Calculated properties

- FeBi3O7 (Imma, #74): r2SCAN ΔE_f -1.2 eV/atom
- NiCu2O2 (C2/c, #15): r²SCAN+U ΔE_f -0.7 eV/atom
- PtPr (Cmcm, #63): r2SCAN ΔE_f -1.2 eV/atom [observed: formation enthalpy -206.9 kJ/mol (298 K, high temperature calorimetry)]
- In2Sr4O7 (P2_1/c, #14): r2SCAN ΔE_f -2.5 eV/atom